Formula & Space group & System & Method & Remark & Formation energy [eV] \\
\hline
ZnGa3Al12 & P4/mmm, No. 123 & neutral Al on the Ga site (site 1 of 2), relative to the pure elements, supercell of 32 atoms & GGA-PBEsol & - & -0.08 \\
TlAsTe2 & R3m, No. 160 & neutral Cu at an interstitial site, relative to the pure elements, supercell of 28 atoms & r2SCAN+SOC & doubtful: it includes the strain energy of another functional's geometry & 0.45 \\
IrCo2Al4 & R-3m, No. 166 & neutral N at an interstitial site, relative to the pure elements, supercell of 28 atoms & HSE06 hybrid DFT & doubtful: it includes the strain energy of another functional's geometry & 0.65 \\
ScTiPd2 & P4/mmm, No. 123 & neutral Pd vacancy defect, relative to the pure elements, supercell of 32 atoms & r2SCAN meta-GGA & - & 2.10 \\
ScPt2Ga7 & I4/mmm, No. 139 & neutral Sc on the Ga site (10-fold site), relative to the pure elements, supercell of 30 atoms & PET-OMAD-S (machine-learned potential) & - & -1.28 \\
ordered GeSb2S0.5Te3.5 & Pm, No. 6 & neutral Ge on the Te site (site 6 of 7), relative to the pure elements, supercell of 28 atoms & r2SCAN+rVV10 & doubtful: the cells may differ in a second way, such as a distortion that only some of them made, so their differences needn't come from the stated change & 1.32 \\
K2TaSnO6 & Fm-3m, No. 225 & neutral O interstitial, relative to the pure elements, supercell of 30 atoms & GGA-PBEsol & - & 1.57 \\
ZrCu5Al7 & C2, No. 5 & neutral Zr on the Al site (next to 9 Al, 4 Cu and 1 Zr), relative to the pure elements, supercell of 26 atoms & vdW-DF-cx & doubtful: it includes the strain energy of another functional's geometry & 0.69 \\